{"compound": "hexagonal CsO2Sm", "space_group": "P63/mmc, hexagonal", "method": "r²SCAN, without spin-orbit coupling, over all directions", "mean electron mass [m_e]": 0.50}
{"compound": "orthorhombic Cd2HgSSe2", "space_group": "Cmc21, orthorhombic", "method": "r²SCAN with spin-orbit coupling", "overall share of the valence edge's spins on one axis in r2SCAN [%]": 78, "spin splitting at the conduction edge in r2SCAN [meV]": 0.000, "linear coefficient of the conduction edge's spin splitting in r2SCAN [eV Å]": 0.22, "share of Rashba's pattern in the conduction edge's spins in r2SCAN [%]": 100, "share of the conduction edge's spins on one axis in r2SCAN [%]": 55, "overall share of the conduction edge's spins on one axis in r2SCAN [%]": 55}
{"compound": "orthorhombic B90Hf44Sc", "space_group": "Cmmm, orthorhombic", "method": "r2SCAN meta-GGA", "theoretical band gap [eV]": 0.00}
{"compound": "CrVO4-type indium vanadate", "method": "PBE0", "net moment [μB/atom]": 0.00}
{"compound": "hexagonal Au6Ca2Ge3 (10-10) surface", "space_group": "P-62m, hexagonal", "system": "another cut", "method": "r2SCAN meta-GGA", "work function [eV]": 4.38}
{"compound": "tetragonal Al15As32BGa16", "space_group": "I-42m, tetragonal", "method": "r²SCANh", "energy of formation [eV/atom]": -0.53}
{"compound": "orthorhombic Au2Cd4Mg5", "space_group": "Pbam, orthorhombic", "method": "r2SCAN meta-GGA", "bulk modulus [GPa]": 60}
{"compound": "tetragonal NbSb2SiTi4 (100) surface", "space_group": "I4/mcm, tetragonal", "method": "r2SCAN meta-GGA", "adsorption energy of F by r2SCAN [eV]": -3.051}